HISS run on TaFeCoSi (F-43m) finished: D(E) averaged from about 0.4 eV below to about 0.4 eV above E_F = 0.180 states/eV per atom, spin polarization near E_F = 16.48 %, maximum local spin moment = 1.393 Bohr magnetons
PBEsol run on Pt9CdIn2 (P-3m1, trigonal) finished: D(E) averaged from about 0.4 eV below to about 0.4 eV above E_F = 0.737 states/eV per atom, Hill shear modulus = 71.44 GPa, Hill-averaged Young's modulus = 194.0 GPa, maximum zone-centre phonon frequency ω_max of the modelled cell = 189.3 cm⁻¹, formation energy referenced to the Pm-3m phases of Pt3In and Pt3Cd = 0.324 meV atom⁻¹, VRH Poisson's ratio = 0.358
WC run on HfTiW4 (F-43m, cubic) finished: D(E) averaged from about 0.4 eV below to about 0.4 eV above E_F = 0.488 states/eV per atom
HSE06 run on BaSrPd2Ge6 (Amm2, orthorhombic) finished: D(E) averaged from about 0.4 eV below to about 0.4 eV above E_F = 0.294 states/eV per atom, maximum zone-centre phonon frequency ω_max of the modelled cell = 219.4 cm⁻¹, formation energy referenced to the I4mm phases of BaPdGe3 and SrPdGe3 = 1.928 meV atom⁻¹